aqueous H2O2 oxidation of the Si-H bond of SiH(NH2)2-H, a model cluster for H-rich nitride or polysilazane, 1 M etchant, +3 explicit H2O, multi-step oxidation by ωB97M-V/SMD//B3LYP-D4 (remark: this method missed its lab check; probably too high, as this functional overestimates saddles with a long O-O bond) → Gibbs energy of the fifth transition state relative to the separated reactants (H-O forms, Si-H breaks and O-O breaks, 25 °C) 21.0 kJ/mol